DFT results

amorphous InGaZnO$_{4}$ quenched at 270 K/ps, H atom (of a hydroxyl; nearest O at 0.978 and 1.86 Å; its O has Zn at 2.06 Å (which has 4 O), In at 2.11 Å (5 O), Zn at 2.26 Å (5 O)) at interstitial H (charge +1; as a hydroxyl; nearest metals Zn at 2.2 Å, Ga at 2.4 Å, Zn at 2.6 Å, Zn at 2.7 Å and In at 2.7 Å) by HSE06 on r2SCAN geometries (remark: such values missed their lab check, which had only other elements; a learned potential made the glass) -> quadrupole coupling C_Q of ²H 0.248 MHz, field-gradient asymmetry η 0.13